First-principles data

crystal & space group & theory & result \\
\hline
GaAl$_{2}$P$_{3}$ & Cc & r2SCAN & m$_{e}$* at 4° from the (100) plane normal 0.35 mₑ; m$_{e}$* along b 0.36 mₑ; effective mass m$_{n}$* for electrons 4° away from the c axis 0.38 mₑ \\
Na$_{5}$OI$_{2}$Br & Immm & r²SCAN+rVV10 & electron effective mass along the c axis 0.32 mₑ; electron effective mass m$_{e}$* along the a direction 0.35 mₑ; m$_{e}$* along b 0.37 mₑ \\
Ruddlesden-Popper Sr2TiO4 & I4/mmm & r2SCAN & m$_{e}$* (∥ ab) 0.45 mₑ \\
Tl$_{2}$TiW$_{3}$O$_{12}$ & R-3m & r2SCAN & m$_{e}$* (∥ ab) 0.93 mₑ; electron effective mass along the c axis 10 mₑ \\
Ca$_{3}$MgBr$_{2}$Cl$_{6}$ & C2/m & r²SCAN+rVV10 & m$_{e}$* along b 0.56 mₑ; effective electron mass at 2° to the [10−1] direction 0.57 mₑ; electron effective mass at 25° from c* 0.81 mₑ \\
RbZrS$_{2}$F & P2$_{1}$/m & r²SCAN+rVV10 & m$_{e}$* along b 0.35 mₑ; electron effective mass along the c axis 5.4 mₑ \\
CsTlZrF$_{6}$ & P312 & r2SCAN & m$_{e}$* (∥ ab) 3.7 mₑ; electron effective mass along the c axis 0.62 mₑ \\
C4H6PtS6 & P21/c & r²SCAN+rVV10 & electron m* at 11° relative to the a axis 0.85 mₑ; electron effective mass at 11° from c* 3.0 mₑ; m$_{e}$* along b 3.5 mₑ \\
MgBe$_{2}$H$_{6}$ & Ibam & r2SCAN & m$_{e}$* along b 0.46 mₑ; electron effective mass along the c axis 0.69 mₑ; electron effective mass m$_{e}$* along the a direction 0.79 mₑ \\
K$_{2}$CdI$_{2}$F$_{2}$ & I4/mmm & r²SCAN+rVV10 & m$_{e}$* (∥ ab) 0.54 mₑ; electron effective mass along the c axis 0.33 mₑ \\
Sc2OCl2 & C2/m & r²SCAN+rVV10 & effective mass m$_{n}$* for electrons 10° away from the c axis 3.8 mₑ; m$_{e}$* along b 7.0 mₑ; m$_{e}$* at 10° from the (100) plane normal 12 mₑ \\
TlAgInCl6 & C2 & r²SCAN+rVV10 & effective electron mass at 15° to the [101] direction 9.0 mₑ; m$_{e}$* along b 23 mₑ; effective electron mass at 17° to the [10−1] direction 29 mₑ \\
KRaBiO4 & I4mm & r2SCAN & m$_{e}$* (∥ ab) 0.60 mₑ; electron effective mass along the c axis 0.89 mₑ \\
K$_{2}$IrF$_{6}$ & P-3m1 & r2SCAN & m$_{e}$* (∥ ab) 32 mₑ \\
Sr2Fe2O5 & Pbam & r²SCAN+U & m$_{e}$* along b 5.2 mₑ; electron effective mass along the c axis 5.4 mₑ; electron effective mass m$_{e}$* along the a direction 7.4 mₑ \\
MgTiN$_{2}$ & R-3m & r2SCAN & m$_{e}$* (∥ ab) 0.45 mₑ; electron effective mass along the c axis 0.58 mₑ \\
AgZnPS$_{4}$ & Pna2$_{1}$ & r2SCAN & m$_{e}$* along b 0.95 mₑ; electron effective mass along the c axis 1.4 mₑ; electron effective mass m$_{e}$* along the a direction 1.4 mₑ \\
BaBe$_{2}$AsP & I4mm & r2SCAN & m$_{e}$* (∥ ab) 0.35 mₑ; electron effective mass along the c axis 3.1 mₑ \\
Tl$_{2}$PbMnO$_{6}$ & R3 & r2SCAN & m$_{e}$* (∥ ab) 0.83 mₑ; electron effective mass along the c axis 0.56 mₑ \\
C$_{6}$H$_{24}$Ba$_{2}$N$_{2}$NiO$_{24}$ & P-1 & r²SCAN+U+rVV10 & electron m* at 2° relative to the a axis 16 mₑ \\
NdMn3V4O12 & R-3 & r²SCAN+U & m$_{e}$* (∥ ab) 3.0 mₑ; electron effective mass along the c axis 2.2 mₑ \\
C12H14N2 & P21 & r²SCAN+rVV10 & m$_{e}$* along b 1.1 mₑ; electron effective mass m$_{e}$* along the a direction 7.2 mₑ \\
high-temperature monoclinic BiPO$_{4}$ & - & r2SCAN & electron effective mass at 7° from c* 0.44 mₑ; electron m* at 7° relative to the a axis 0.64 mₑ; m$_{e}$* along b 1.5 mₑ \\
LiTlPm$_{2}$S$_{4}$ & Cmcm & r²SCAN+rVV10 & electron effective mass m$_{e}$* along the a direction 0.31 mₑ; m$_{e}$* along b 0.90 mₑ; electron effective mass along the c axis 5.4 mₑ \\
Y2SiO5 & Pnma & r2SCAN & electron effective mass along the c axis 0.67 mₑ; m$_{e}$* along b 0.75 mₑ; electron effective mass m$_{e}$* along the a direction 0.91 mₑ \\
CaNbO$_{3}$ & P-1 & r2SCAN & electron m* at 10° relative to the a axis 1.6 mₑ; effective electron mass at 14° to the [1−1−1] direction 4.2 mₑ; effective electron mass at 16° to the [01−1] direction 7.3 mₑ \\
K3Co2O4 & C2/c & r²SCAN+U & effective mass m$_{n}$* for electrons 4° away from the c axis 1.3 mₑ; m$_{e}$* at 4° from the (100) plane normal 2.2 mₑ \\
C$_{30}$H$_{24}$CdN$_{4}$O$_{8}$ & P-1 & r²SCAN+rVV10 & effective mass of electrons at an angle of 22° to the crystallographic b axis 3.4 mₑ; effective mass m$_{n}$* for electrons 8° away from the c axis 11 mₑ \\
In$_{3}$O$_{4}$F & Cc & r2SCAN & m$_{e}$* at 7° from the (100) plane normal 0.25 mₑ; electron effective mass perpendicular to that direction 0.23 mₑ \\
Ag$_{4}$SiO$_{4}$ & P4$_{2}$/n & r2SCAN & m$_{e}$* (∥ ab) 0.74 mₑ; electron effective mass along the c axis 1.2 mₑ \\
K8HBr3Cl4 & R-3m & r²SCAN+rVV10 & m$_{e}$* (∥ ab) 0.67 mₑ; electron effective mass along the c axis 0.69 mₑ \\
ThWO$_{4}$(TeO$_{3}$) & P2$_{1}$/c & r2SCAN & m$_{e}$* along b 1.7 mₑ; m$_{e}$* at 15° from the (100) plane normal 2.0 mₑ; effective mass m$_{n}$* for electrons 15° away from the c axis 4.1 mₑ \\